Simulation summary

Formula & Case & Theory & Remark & Binding energy (positive if bound) relative to 2 separate atoms of interstitial H 3.9 Å into the amorphous SiO2, Fermi level at mid-gap of amorphous HfO2 [eV] \\
\hline
O vacancy decorated with 2 H near the interface of amorphous HfO2 on amorphous SiO2 (model no. 2) & 0.3 Å into the amorphous HfO2 from interface 1 & r²SCAN & one site in one model; a lower structure may be missing; includes a wider rearrangement of the stack; its depth differs with its charge; not checked against measurements & 0.32 \\